Calculated properties

Within PBEsol molecular dynamics, one impact of a neutral 6.8 eV Xe atom on Pt(111) without adsorbates (45° off-normal incidence, aimed along a line 0.88 Å from one top-layer Pt atom and 1.29 Å from another, substrate temperature 0 K) (remark: not checked against measurements; one trajectory, not a mean) is found to have a KE of reflected Xe of 2.88 eV and a reflected Xe energy as a percentage of its incident energy of 42.3 %.